DFT results

PtNi9Ge2 [P4/mmm]; r²SCAN; states at the Fermi level: 1.13 per eV per atom
V6O7F5 [P1]; HSE; calculated band gap: 1.55 eV
Rh3NiY2As4 [P-4m2]; r²SCAN; volume: 17.4 Å³/atom
InZnRh2 [P4/mmm]; r²SCAN; states at the Fermi level: 0.32 per eV per atom